GaHgSeTe [#123] by optB86b-vdW → density of states within about 0.2 eV of the Fermi level 0.424 states/eV per atom, mean Fermi velocity 7.931 10⁵ m/s
Pt3S2Se4 [#146], (0001) biaxial strain, ε = +2% by rev-vdW-DF2 (remark: doubtful) → density of states within about 0.2 eV of the Fermi level 0.176 states/eV per atom
Fe4Sb2Zr3 [#189] by DFT (LDA) → density of states within about 0.2 eV of the Fermi level 0.804 states/eV per atom
CsInMoS4 [#216], fixed CsLiMoS4 cell by SCAN → density of states within about 0.2 eV of the Fermi level 0.783 states/eV per atom